First-principles data

Crystal & Case & Method & Remark & Result \\
\hline
the gas-phase protolysis NiCl2 + CH3OH → Ni(CH3O)Cl + HCl & - & ωB97X-D3(BJ) & - & Ni-Cl distance (reacting bond in the first reactant) 2.07 Å; Ni-Cl Mayer bond order (reacting bond in the first reactant) 1.15; Hirshfeld charge on the Ni in the first reactant 0.41 e; H-O distance (reacting bond in the second reactant) 0.96 Å; H-O Mayer bond order (reacting bond in the second reactant) 0.98 \\
an intermediate of the gas-phase ligand exchange NiCl2 + AlH3 → NiHCl + AlH2Cl & triplet, with both the old and the new bonds & ωB97X-D3(BJ) & - & Ni-Cl distance (bond that the reaction breaks) 2.50 Å; Ni-Cl Mayer bond order (bond that the reaction breaks) 0.35; Al-H distance (bond that the reaction breaks) 1.72 Å; Al-H Mayer bond order (bond that the reaction breaks) 0.57; Ni-H distance (bond that the reaction forms) 1.72 Å; Ni-H Mayer bond order (bond that the reaction forms) 0.41 \\
the gas-phase ligand exchange Ni(tmeda)Cl2 + AlH3 → NiH(tmeda)Cl + AlH2Cl & tmeda: tetramethylethylenediamine & ωB97X-D3(BJ) & - & Ni-Cl distance (reacting bond in the first reactant) 2.21 Å; Ni-Cl Mayer bond order (reacting bond in the first reactant) 0.83; Hirshfeld charge on the Ni in the first reactant 0.28 e; Al-H distance (reacting bond in the second reactant) 1.59 Å; Al-H Mayer bond order (reacting bond in the second reactant) 0.95; Hirshfeld charge on the Al in the second reactant 0.49 e \\
gaseous NiCl2(C2H4) & - & PBE0-D3(BJ) & - & Ni-Cl distance (centre to ligand) 2.113 Å; Ni-C distance (centre to ligand) 2.302 Å; intrinsic atomic orbital charge on the central Ni 1.16 e; Bader charge on the central Ni 1.05 e \\
NiCl + CH3Cl abstraction channel of the gas-phase NiCl2 + CH3 reaction & - & ωB97X-D3(BJ) & - & Ni-Cl distance (reacting bond in the first reactant) 2.07 Å; Ni-Cl Mayer bond order (reacting bond in the first reactant) 1.15; Hirshfeld charge on the Ni in the first reactant 0.41 e \\
gas-phase abstraction Ni(tmeda)Cl2 + H → Ni(tmeda)Cl + HCl & tmeda: tetramethylethylenediamine & ωB97X-D3(BJ) & - & Ni-Cl distance (reacting bond in the first reactant) 2.21 Å; Ni-Cl Mayer bond order (reacting bond in the first reactant) 0.83; Hirshfeld charge on the Ni in the first reactant 0.28 e \\
gaseous NiCl2(NH3)⁺ & doublet, cation of: amminedichloronickel & ωB97X-D3(BJ) & a ground state's spin is unsure & Ni-Cl distance (center to ligand) 2.156 Å; Ni-N distance 1.985 Å; Cl-Ni-Cl angle 75 degrees; Cl-Ni-N angle 121 degrees \\
gaseous NiCl2(NHMe2) & - & PBE0-D3(BJ) & - & Ni-Cl distance (centre to ligand) 2.126 Å; Ni-N distance (centre to ligand) 2.024 Å; intrinsic atomic orbital charge on the central Ni 1.14 e; Bader charge on the central Ni 1.08 e \\
the gas-phase ligand exchange Ni(tmeda)Cl2 + BH3 → NiH(tmeda)Cl + BH2Cl & tmeda: tetramethylethylenediamine & ωB97X-D3(BJ) & - & Ni-Cl distance (reacting bond in the first reactant) 2.21 Å; Ni-Cl Mayer bond order (reacting bond in the first reactant) 0.83; Hirshfeld charge on the Ni in the first reactant 0.28 e; B-H distance (reacting bond in the second reactant) 1.20 Å; B-H Mayer bond order (reacting bond in the second reactant) 0.98; Hirshfeld charge on the B in the second reactant 0.18 e \\
the transition state of the gas-phase abstraction Ni(tmeda)Cl2 + H → Ni(tmeda)Cl + HCl & doublet path; tmeda: tetramethylethylenediamine & ωB97X-D3(BJ) & - & Ni-Cl distance (breaking bond) 2.43 Å; Ni-Cl Mayer bond order (breaking bond) 0.42; H-Cl distance (forming bond) 1.43 Å; H-Cl Mayer bond order (forming bond) 0.62 \\
the transition state of the gas-phase ligand exchange Ni(tmeda)Cl2 + Si2H6 → NiH(tmeda)Cl + SiH3SiH2Cl & triplet path; tmeda: tetramethylethylenediamine & ωB97X-D3(BJ) & - & Ni-Cl distance (breaking bond) 2.44 Å; Ni-Cl Mayer bond order (breaking bond) 0.40; Si-H distance (breaking bond) 1.67 Å; Si-H Mayer bond order (breaking bond) 0.49; Ni-H distance (forming bond) 1.67 Å; Ni-H Mayer bond order (forming bond) 0.41 \\
the reactant complex of the gas-phase silylation NiCl2 + SiH4 → Ni(SiH3)Cl + HCl & triplet & ωB97X-D3(BJ) & - & Ni-Cl distance (bond that the reaction breaks) 2.11 Å; Ni-Cl Mayer bond order (bond that the reaction breaks) 1.04; H-Si distance (bond that the reaction breaks) 1.53 Å; H-Si Mayer bond order (bond that the reaction breaks) 0.68; Ni-Si distance (bond that the reaction forms) 2.74 Å; Ni-Si Mayer bond order (bond that the reaction forms) 0.24 \\
transition state for gas-phase ligand exchange between NiCl2 and Si2H6 to give NiHCl and SiH3SiH2Cl & S = 1 pathway & ωB97X-D3(BJ) & - & Ni-Cl distance (breaking bond) 2.32 Å; Ni-Cl Mayer bond order (breaking bond) 0.52; Si-H distance (breaking bond) 1.76 Å; Si-H Mayer bond order (breaking bond) 0.42; Ni-H distance (forming bond) 1.62 Å; Ni-H Mayer bond order (forming bond) 0.51 \\
gaseous NiCl2(cod) & name: dichloro(1,5-cyclooctadiene)nickel & ωB97X-D3(BJ) & - & Ni-Cl distance (center to ligand) 2.186 Å; shortest Ni-C distance (center to ligand) 2.360 Å; longest Ni-C distance (center to ligand) 2.420 Å; Cl-Ni-Cl angle 135 degrees; Cl-Ni-cod angle 112 degrees \\